With HSE06 on r²SCAN geometries, we obtain for an O atom (bonded to 1 In, 1 Ga and 2 Zn; 3.09 Å from the defect) at interstitial H (charge -1; as a hydroxyl; nearest metals Ga at 2.3 Å, Ga at 2.3 Å, Zn at 2.4 Å, Zn at 2.5 Å and In at 3.2 Å) in amorphous InGaZnO4 (cooled at 270 K/ps) (remark: such values missed their lab check; a learned potential made the glass; metals trap two of the electrons, and in HSE06 such forms are almost never as stable as charge +1; includes a lasting rearrangement of the glass; the sign means little, as η is near 1) a quadrupole coupling C_Q of ¹⁷O of 3.54 MHz.